Calculated properties

Crystal; Space group; System; Functional; Oxygen-17 hyperfine interaction tensor eigenvalue closest to zero [MHz]; ¹⁷O HFC principal value Aii (second largest in magnitude) [MHz]; Oxygen-17 hyperfine interaction tensor eigenvalue farthest from zero [MHz]; Core correction A1c to the ¹⁷O Fermi-contact hyperfine coupling [MHz]
monoclinic hafnium(IV) oxide; -; Sn–Ti complex (SnHf–TiHf), charge +1, spin 1/2, about C1 symmetry, nucleus: O with 1 Ti at 1.89 Å and 2 Hf at 2.16 to 2.21 Å, 2.58 Å from the atom with the most spin; HSE06; -0.91; -1.72; -47.1; 13.2
β-gallium sesquioxide; C2/m; Hf–Zn complex (HfGa–ZnGa), charge +1, spin 1/2, on the Ga site with 4 O at a mean 1.84 Å and the Ga site with 6 O at a mean 2.00 Å, about C1 symmetry, nucleus: O with 3 Ga at 1.87 to 2.03 Å, 2.38 Å from the atom with the most spin; HSE06; -13.4; -13.5; -143; 37.1
monoclinic ZrO2; P21/c; Nb on Zr's site next to a vacancy of O, charge -1, spin 1, on the O site with 4 Zr at a mean 2.21 Å, about C1 symmetry, nucleus: O with 2 Zr at 2.01 to 2.09 Å and 1 Nb at 2.14 Å, 2.14 Å from the atom with the most spin; HSE06; -0.46; 2.83; 5.35; 1.15
alpha-aluminum(III) oxide; -; Ga–La complex (GaAl–LaAl), charge +1, spin 1/2, about C1 symmetry, nucleus: O with 2 Al at 1.89 to 1.94 Å, 1 Ga at 1.94 Å, 1 O at 2.13 Å and 1 La at 2.22 Å, 2.13 Å from the atom with the most spin; HSE06; -14.4; -15.5; -177; 45.2